Simulation summary

| crystal | symmetry | case | functional | remark | result |
|---|---|---|---|---|---|
| monoclinic indium gallium zinc oxide | P2/m | Si_Ga–Si_Ga, Ga and Zn ordered in rows, charge +2, Ci but nearly C2h symmetry, local vibrational mode: the 7th highest of 8 | r2SCAN | its lab check passed, but had no case like this | harmonic wavenumber 805 cm-1; harmonic wavenumber (³⁰Si in place of ²⁸Si at both of the defect's Si) 801 cm-1 |
| alpha-quartz SiO2 | P3221 | B on Si's site next to interstitial H, charge +1, spin 1/2, about C1 symmetry, nucleus: O with 2 Si at 1.60 to 1.64 Å, 2.63 Å from the atom with the most spin | HSE06 | HSE06, which gave the structure, may spread the hole too far | net p spin on the atom (in its PAW sphere) 0.035 electrons |
| gas-phase reaction MoO2I2 → MoO2I + I | - | - | r2SCAN-D4//PBE0-D3(BJ) | - | bond dissociation enthalpy at 298 K 292.5 kJ/mol |
| bare C54-phase TiSi2(001) | - | reaction Hf(NMe2)4 → Hf(NMe2)3* + NMe2* (Hf(NMe2)4 = tetrakis(dimethylamido)hafnium) at a full inhibitor layer of butanethiol (bound by BuSH → C4H9S* + H*; 5.1 per nm²), A = 1.57 nm², P = 10 Pa | transition-state theory on optB88-vdW//r2SCAN+rVV10 | not checked against measurements; a surface atom is drawn up, over an unknown barrier; from a constrained structure, not a true saddle; includes a rearrangement of the surface; other bonds change too; the final products' energy is unknown; the inhibitors move aside, over an unknown barrier; the slab has a lower form; with estimated vibrations | log10 of the net rate per site in s⁻¹, ignoring competing reactions (150 °C) -39.7; log10 of the net rate per site in s⁻¹, ignoring competing reactions (250 °C) -33.5; log10 of the net rate per site in s⁻¹, ignoring competing reactions (350 °C) -29.3 |
| ruthenium metal | - | O diffusing interstitially, path: the lowest for long-range travel along one line | r2SCAN | - | migration barrier 1.13 eV |
| cubic elemental silicon | Fd-3m | (111) cleavage through a layer of substitutional In on Si sites, Γ_In = 1.95 nm⁻² (1 per 4 primitive 2D cells), cell charge q = 0, cleaved between atomic planes spaced by 2.36 Å | r2SCAN | on a k-mesh that may miss the band edges | calculated band gap (at a rigid opening of 2.2 Å) 0.00 eV |
| N substituting for one Al atom in the outermost atomic layer of Al-terminated Al3Ti(110) | - | off-site relaxation of N | RPBE on rescaled rev-vdW-DF2 geometries | the same calculation in rev-vdW-DF2 missed its lab check on pure metals | substitution energy (N taken from gaseous NH3 minus 3/2 H2, Al returned to solid Al) 1.62 eV; segregation energy (from the like site 5.4 Å deep, negative if this site is favored) -0.24 eV |
| PdIn | Pm-3m | - | PBEsol + Boltzmann transport with electron-phonon scattering | the same calculation in r2SCAN missed its lab check | phonon-limited resistivity at 295 K 12.1 μΩ cm; electron mean free path at 295 K, as ρλ over the phonon-limited resistivity 7.34 nm |
| a free-standing (111) film of 5 cation layers cut from polar orthorhombic (Pca21) HfO2 | - | polar axis c, 1×2 cell, with 3 × (F⁻ added on the positive face and O replaced by F on the negative face) per 90 Å² cell | r2SCAN+rVV10 | not checked against measurements; includes the effect of the field from its faces' net charge | excess stress per face along the cell's 7.11 Å edge (positive if tensile) 5.19 N/m; excess stress per face perpendicular to the cell's 7.11 Å edge (positive if tensile) 3.57 N/m; magnitude of the shear excess stress per face along the cell's 7.11 Å edge 0.30 N/m |
| reaction MoH2Cp2* + H* → MoH2(Cp)* + CpH* on Mo(321) | - | - | rev-vdW-DF2 | this method puts whole depositions too far uphill | reaction energy (each species adsorbed separately) -0.63 eV |
| the Σ83 (735)[11-2] symmetric tilt grain boundary in CsCl-type IrAl | - | - | r2SCAN | not checked against measurements | grain boundary energy 1.548 J/m²; excess volume per area 0.44 Å |